First-principles data

[PBE0] tetragonal SrAcGaTiO6 in No. 129: calculated band gap Eg = 5.68 eV
[HSE06] monoclinic neodymium oxyorthosilicate (Nd2SiO5) in No. 14 (remark: 4f levels left out): calculated band gap Eg = 6.37 eV
[r²SCANh] MgZnIn4Ge2N8 in Pc: calculated band gap Eg = 1.77 eV
[r²SCAN+rVV10] alpha-niobium(IV) oxide: calculated band gap Eg = 0.70 eV; vs experiment: band gap = 0.88 eV